Computed values

r²SCAN with HSE06 band edges gives O vacancy in Lu6WO12 (space group R-3) (site 18f at 0.03 0.22 0.4) (remark: further charges may be stable) a zero-phonon line (ZPL) for hole capture at q = +1 of 3.23 eV, a relaxation energy for hole capture in charge state +1 of 0.99 eV, a mean energy of the phonons coupled to hole capture by a centre of charge +1 of 73 meV, a lower bound to the Huang-Rhys S factor for hole capture at a centre in charge state +1 of 13.6, a classical activation energy for non-radiative capture of a hole by the defect with charge +1 of 1.27 eV and an emission maximum assuming radiative hole capture by a center of charge +1 of 2.24 eV.
r²SCAN with HSE06 band edges predicts that a missing N atom (v_{N}) in Cs2Pd(N3)4 (space group P21/c, monoclinic) (4e site (0.16, 0.68, 0.63)) (remark: Its formation energy is below zero at every Fermi level, so either the crystal takes up this defect in bulk, or a competing phase that would limit it isn't listed) has a zero-phonon line (ZPL) for hole capture at q = 0 of 1.56 eV, a relaxation energy for hole capture in charge state 0 of 0.95 eV, a mean energy of the phonons coupled to hole capture by a centre of charge 0 of 65 meV and a classical activation energy for non-radiative capture of a hole by the defect with charge 0 of 0.10 eV.
r²SCAN with HSE06 band edges predicts that a missing S atom (v_{S}) in ordered ZnSe0.2S0.8 (space group I-4m2, tetragonal) (crystallographic site 4f, (x, y, z) = (0, 0.5, 0.65)) has a zero-phonon line (ZPL) for hole capture at q = +1 of 1.90 eV, a relaxation energy for hole capture in charge state +1 of 1.07 eV, a mean energy of the phonons coupled to hole capture by a centre of charge +1 of 16 meV, a lower bound to the Huang-Rhys S factor for hole capture at a centre in charge state +1 of 65.8, a classical activation energy for non-radiative capture of a hole by the defect with charge +1 of 0.16 eV and an emission maximum assuming radiative hole capture by a center of charge +1 of 0.83 eV.
HSE06 hybrid DFT predicts that C incorporated on the O sublattice (C_{O}) in periclase (MgO) has a zero-phonon line (ZPL) for hole capture at q = -1 of 3.75 eV, a relaxation energy for hole capture in charge state -1 of 1.18 eV, a mean energy of the phonons coupled to hole capture by a centre of charge -1 of 71 meV, a lower bound to the Huang-Rhys S factor for hole capture at a centre in charge state -1 of 16.7, a classical activation energy for non-radiative capture of a hole by the defect with charge -1 of 1.40 eV and an emission maximum assuming radiative hole capture by a center of charge -1 of 2.57 eV.
r²SCAN with HSE06 band edges predicts that K incorporated on the Ba sublattice (K_{Ba}) in Ba2GaNbO6 (space group Fm-3m, cubic) has a ZPL of the conduction-band-to-defect transition (initial charge state 0) of 4.30 eV, a dFC (electron capture, initial charge state 0) of 0.95 eV, a ⟨ħω⟩ (e⁻ capture, initial q = 0) of 53 meV, a lower-bound Huang-Rhys factor for capture of an electron by the defect with charge 0 of 18.0, a classical barrier for nonradiative electron capture in the 0 charge state of 2.95 eV and an emission peak energy for radiative electron capture in charge state 0 of 3.35 eV.
r²SCAN with HSE06 band edges predicts that Zr incorporated on the La sublattice (Zr_{La}) in tetragonal LaVO4 (space group I41/amd, tetragonal) (remark: further charges may be stable) has a zero-phonon line (ZPL) for hole capture at q = 0 of 3.71 eV, a relaxation energy for hole capture in charge state 0 of 1.18 eV, a mean energy of the phonons coupled to hole capture by a centre of charge 0 of 75 meV, a lower bound to the Huang-Rhys S factor for hole capture at a centre in charge state 0 of 15.7, a classical activation energy for non-radiative capture of a hole by the defect with charge 0 of 1.36 eV and an emission maximum assuming radiative hole capture by a center of charge 0 of 2.53 eV.
r²SCAN with HSE06 band edges gives a Sc interstitial (Sc_{i}) in Sc2In4O9 (space group P-3c1, trigonal) (remark: further charges may be stable) a zero-phonon line (ZPL) for hole capture at q = +2 of 3.24 eV, a relaxation energy for hole capture in charge state +2 of 0.81 eV, a mean energy of the phonons coupled to hole capture by a centre of charge +2 of 66 meV, a lower bound to the Huang-Rhys S factor for hole capture at a centre in charge state +2 of 12.3, a classical activation energy for non-radiative capture of a hole by the defect with charge +2 of 1.83 eV and an emission maximum assuming radiative hole capture by a center of charge +2 of 2.43 eV.
r²SCAN with HSE06 band edges gives an O interstitial (O_{i}) in cubic Zn2Ti3O8 a zero-phonon line (ZPL) for hole capture at q = -2 of 2.63 eV, a relaxation energy for hole capture in charge state -2 of 1.33 eV, a mean energy of the phonons coupled to hole capture by a centre of charge -2 of 34 meV, a lower bound to the Huang-Rhys S factor for hole capture at a centre in charge state -2 of 39.3, a classical activation energy for non-radiative capture of a hole by the defect with charge -2 of 0.32 eV and an emission maximum assuming radiative hole capture by a center of charge -2 of 1.30 eV.
r²SCAN+rVV10 with HSE06 band edges predicts that a Bi-on-In antisite defect (Bi_{In}) in BiInTeS2 (space group P21/m, monoclinic) (remark: further charges may be stable) has a zero-phonon line (ZPL) for hole capture at q = +1 of 0.90 eV, a relaxation energy for hole capture in charge state +1 of 0.74 eV, a mean energy of the phonons coupled to hole capture by a centre of charge +1 of 13 meV, a lower bound to the Huang-Rhys S factor for hole capture at a centre in charge state +1 of 55.2 and a classical activation energy for non-radiative capture of a hole by the defect with charge +1 of 0.01 eV.
r²SCAN with HSE06 band edges gives a missing O atom (v_{O}) in AgI3O8 (space group Pnc2, orthorhombic) (4c lattice site at (0.08, 0.25, 0.41) in reduced coordinates) (remark: further charges may be stable) a ZPL of the conduction-band-to-defect transition (initial charge state +2) of 2.38 eV, a dFC (electron capture, initial charge state +2) of 1.28 eV, a ⟨ħω⟩ (e⁻ capture, initial q = +2) of 29 meV, a lower-bound Huang-Rhys factor for capture of an electron by the defect with charge +2 of 44.1, a classical barrier for nonradiative electron capture in the +2 charge state of 0.24 eV and an emission peak energy for radiative electron capture in charge state +2 of 1.11 eV.
DD-RSH-CAM gives an Y interstitial (Y_{i}) in BaY2O4 (space group Pnma, orthorhombic) (remark: further charges may be stable) a zero-phonon line (ZPL) for hole capture at q = +2 of 5.33 eV, a relaxation energy for hole capture in charge state +2 of 0.93 eV, a mean energy of the phonons coupled to hole capture by a centre of charge +2 of 54 meV, a classical activation energy for non-radiative capture of a hole by the defect with charge +2 of 5.22 eV, an emission maximum assuming radiative hole capture by a center of charge +2 of 4.41 eV and a full width at half maximum of the emission band at room temperature for hole capture at charge +2 of 0.60 eV.
r²SCAN with HSE06 band edges gives a missing O atom (v_{O}) in CdGaON (space group Pca21, orthorhombic) (remark: further charges may be stable) a zero-phonon line (ZPL) for hole capture at q = 0 of 0.87 eV, a relaxation energy for hole capture in charge state 0 of 0.41 eV, a mean energy of the phonons coupled to hole capture by a centre of charge 0 of 30 meV, a lower bound to the Huang-Rhys S factor for hole capture at a centre in charge state 0 of 13.8, a classical activation energy for non-radiative capture of a hole by the defect with charge 0 of 0.13 eV and an emission maximum assuming radiative hole capture by a center of charge 0 of 0.46 eV.